Relaxed structures from a DFT study of the reaction O-Ta(NtBu)(NMe2)2* + H2O → O-Ta(NtBu)(NMe2)(OH)* + HNMe2 (co-reactant's ligand exchange; following O-H* + Ta(NtBu)(NMe2)3 → O-Ta(NtBu)(NMe2)2* + HNMe2; the grafted Ta is bonded to one O of the surface) on α-cristobalite SiO2(101) with 4.9 single silanols per nm²

They can include metastable forms, forms that only their symmetry keeps from distorting, and reference structures, such as a clean host or a free molecule. Many lattices were held, and may come from another functional. Learned potentials proposed many of the starting structures, and made any amorphous part.

A slab (8 C, 38 H, 3 N, 65 O, 32 Si and 1 Ta atoms), relaxed in r2SCAN+rVV10 with the first 40 atoms held:
147
Lattice="12.8567 0 0 -2.0524 12.6918 0 0 0 27.5" pbc="T T F"
H 7.08 2.814 6
H 3.353 5.987 6
H -0.375 9.16 6
H 8.755 12.333 6
H 1.73 0.184 6.474
H 10.859 3.357 6.474
H 7.132 6.53 6.474
H 3.405 9.703 6.474
O 5.86 1.102 7.332
O 2.133 4.275 7.332
O 11.262 7.448 7.332
O 7.535 10.621 7.332
Si 6.589 2.542 7.355
Si 2.862 5.715 7.355
Si -0.866 8.888 7.355
Si 8.264 12.061 7.355
Si 2.254 0.295 7.843
O 9.267 0.518 7.773
Si 11.383 3.467 7.843
O 5.539 3.691 7.773
Si 7.656 6.64 7.843
O 1.812 6.864 7.773
Si 3.929 9.813 7.843
O 10.941 10.037 7.773
O 0 2.816 7.898
O 9.129 5.989 7.898
O 5.402 9.162 7.898
O 1.675 12.335 7.898
Si 5.232 0.017 8.345
O 2.383 1.84 8.29
Si 1.505 3.19 8.345
O 11.512 5.013 8.29
Si 10.634 6.363 8.345
O 7.785 8.186 8.29
Si 6.907 9.536 8.345
O 4.058 11.358 8.29
O 7.806 2.577 8.414
O 4.078 5.75 8.414
O 0.351 8.923 8.414
O 9.481 12.096 8.414
Si 1.649 8.064 8.85
Si 10.781 11.241 8.845
Si 9.1 1.717 8.851
O 10.409 2.668 8.867
Si 5.38 4.894 8.852
O 6.682 5.85 8.864
O 2.953 9.018 8.867
O -0.773 12.195 8.868
O 5.224 0.66 9.83
O 1.554 3.814 9.83
O 10.649 6.995 9.832
O 6.977 10.165 9.824
O 8.866 1.129 10.338
O 1.43 7.473 10.338
O 10.594 10.667 10.345
O 5.199 4.329 10.352
O 0.103 2.144 11.242
O 5.516 8.505 11.243
Si 4.625 0.397 11.307
Si 0.915 3.547 11.282
O 9.302 5.301 11.311
Si 10.045 6.739 11.306
Si 6.326 9.906 11.271
O 1.821 11.652 11.284
O -0.116 4.746 11.617
O 5.31 11.118 11.584
O 3.598 1.571 11.727
O 9.022 7.932 11.682
Si 1.983 7.642 11.849
Si 9.412 1.293 11.853
Si 5.719 4.528 11.874
Si -1.734 10.849 11.857
O 10.891 0.648 11.962
O 3.458 7.008 11.987
O 7.186 3.884 12.065
O -0.264 10.226 12.073
Si 12.395 1.088 12.33
O 9.556 2.849 12.259
O 5.852 6.089 12.281
Si 4.976 7.441 12.345
O 2.111 9.198 12.259
O -1.613 12.42 12.277
O 5.833 0.416 12.381
O 2.066 3.556 12.41
Si 8.724 4.232 12.392
O 11.248 6.779 12.391
O 7.482 9.906 12.401
Si 1.292 10.587 12.389
Si 5.076 12.217 12.748
Si 3.419 2.756 12.836
O 4.675 3.769 12.834
Si -0.318 5.877 12.755
O 0.974 6.851 12.843
Si 8.822 9.088 12.804
O 10.093 10.093 12.846
O 8.422 0.494 12.855
O 12.513 1.754 13.81
O 5.158 8.06 13.838
O 1.509 11.206 13.849
O 8.851 4.836 13.894
H -0.546 12.568 13.898
H 4.968 8.997 13.981
O 4.81 11.415 14.144
H 9.743 5.023 14.213
O -0.65 5.174 14.188
O 3.293 2.206 14.343
H -0.345 4.265 14.296
O 8.706 8.485 14.303
H 0.238 1.262 14.425
H 2.658 1.484 14.533
H 7.944 7.923 14.48
H 3.915 11.511 14.503
H -0.109 8.164 14.734
O 1.597 0.098 14.839
H -1.007 9.681 14.83
C -0.455 8.939 15.429
H 6.345 0.8 15.497
Ta 0.853 11.452 15.701
H 5.116 1.891 16.144
H -1.182 8.483 16.117
N 0.66 9.55 16.14
H 1.844 7.819 16.299
C 5.913 1.198 16.418
N 2.228 12.081 16.643
H 4.804 11.293 16.71
H -1.621 11.707 16.772
H 1.247 1.265 16.851
H 6.7 1.748 16.944
C 1.411 8.604 16.935
C 5.368 0.072 17.305
N -0.765 11.891 17.295
H 2.22 9.116 17.457
C 4.419 11.748 17.624
C 1.223 0.615 17.723
H 0.765 8.105 17.675
H 5.252 12.237 18.139
H -0.87 9.972 18.161
H 0.311 0.805 18.298
H 2.091 0.821 18.348
H 4.029 10.957 18.272
H 4.14 1.482 18.409
C -0.747 11.006 18.476
C 4.857 0.684 18.616
H 0.22 11.107 18.971
H 5.687 1.117 19.182
H -1.543 11.278 19.179
H 2.324 12.614 19.237

A slab (6 C, 31 H, 2 N, 65 O, 32 Si and 1 Ta atoms), relaxed in r2SCAN+rVV10 with the first 40 atoms held:
137
Lattice="12.8567 0 0 -2.0524 12.6918 0 0 0 27.5" pbc="T T F"
H 7.08 2.814 6
H 3.353 5.987 6
H -0.375 9.16 6
H 8.755 12.333 6
H 1.73 0.184 6.474
H 10.859 3.357 6.474
H 7.132 6.53 6.474
H 3.405 9.703 6.474
O 5.86 1.102 7.332
O 2.133 4.275 7.332
O 11.262 7.448 7.332
O 7.535 10.621 7.332
Si 6.589 2.542 7.355
Si 2.862 5.715 7.355
Si -0.866 8.888 7.355
Si 8.264 12.061 7.355
Si 2.254 0.295 7.843
O 9.267 0.518 7.773
Si 11.383 3.467 7.843
O 5.539 3.691 7.773
Si 7.656 6.64 7.843
O 1.812 6.864 7.773
Si 3.929 9.813 7.843
O 10.941 10.037 7.773
O 0 2.816 7.898
O 9.129 5.989 7.898
O 5.402 9.162 7.898
O 1.675 12.335 7.898
Si 5.232 0.017 8.345
O 2.383 1.84 8.29
Si 1.505 3.19 8.345
O 11.512 5.013 8.29
Si 10.634 6.363 8.345
O 7.785 8.186 8.29
Si 6.907 9.536 8.345
O 4.058 11.358 8.29
O 7.806 2.577 8.414
O 4.078 5.75 8.414
O 0.351 8.923 8.414
O 9.481 12.096 8.414
Si 1.648 8.06 8.846
Si 10.782 11.245 8.847
Si 9.101 1.718 8.85
O 10.41 2.668 8.868
Si 5.379 4.893 8.854
O 6.682 5.849 8.865
O 2.951 9.017 8.87
O -0.77 12.194 8.868
O 5.254 0.672 9.823
O 1.547 3.806 9.833
O 10.657 6.998 9.829
O 6.949 10.155 9.835
O 8.878 1.124 10.335
O 1.414 7.435 10.316
O 5.196 4.33 10.355
O 10.586 10.721 10.367
O 0.141 2.089 11.245
O 1.846 11.619 11.189
Si 4.639 0.371 11.284
Si 0.919 3.516 11.285
O 9.309 5.275 11.273
Si 10.048 6.714 11.296
O 5.539 8.46 11.266
Si 6.332 9.873 11.296
O -0.126 4.694 11.639
O 3.586 1.522 11.702
O 9.015 7.893 11.68
O 5.306 11.06 11.667
Si 1.977 7.592 11.823
Si 9.414 1.29 11.852
Si 5.718 4.495 11.883
Si -1.741 10.85 11.885
O 10.893 0.641 11.98
O 3.455 6.966 11.951
O -0.256 10.24 12.042
O 7.194 3.868 12.053
O 2.109 9.158 12.195
O 9.568 2.844 12.258
O 5.83 6.047 12.329
Si 1.315 10.554 12.285
O 5.822 0.376 12.383
Si 12.393 1.084 12.358
O 2.081 3.529 12.402
Si 8.732 4.226 12.375
O 11.247 6.746 12.382
Si 4.961 7.405 12.358
O 7.507 9.878 12.406
O -1.654 12.391 12.429
O 8.412 0.5 12.843
Si 3.417 2.702 12.816
O 4.694 3.685 12.828
Si -0.323 5.846 12.761
O 0.972 6.818 12.829
Si 8.833 9.042 12.813
O 10.117 10.031 12.849
Si 5.075 12.205 12.788
O 1.6 11.183 13.737
O 12.499 1.88 13.78
O 8.861 4.86 13.862
O 5.089 8.03 13.851
H 4.888 8.964 13.996
H 9.752 5.021 14.199
O -0.656 5.157 14.198
O 4.838 11.458 14.212
O 3.273 2.12 14.313
H -0.381 4.236 14.296
O 8.728 8.437 14.307
H 7.997 7.838 14.492
H -1.071 12.431 14.457
H -0.051 1.422 14.573
H 2.497 1.589 14.557
H 4.074 11.731 14.741
H -0.9 9.733 14.785
O 1.49 0.087 15.211
H -0.159 8.207 15.279
Ta 0.988 11.579 15.508
H 6.479 1.098 15.62
C -0.535 9.168 15.655
H 5.113 2.128 16.073
H -1.404 8.98 16.296
N 0.511 9.898 16.369
C 5.899 1.48 16.466
N 2.306 12.28 16.473
H 4.899 11.658 16.927
H 6.572 2.072 17.093
H 1.459 8.209 17.183
C 5.294 0.334 17.283
C 1.034 9.168 17.506
C 4.347 12.082 17.77
H 1.813 9.753 17.994
H 3.743 1.581 18.141
H 0.239 8.955 18.233
H 3.92 11.26 18.352
H 5.054 12.623 18.405
C 4.532 0.907 18.484
H 4.073 0.101 19.064
H 5.208 1.465 19.137
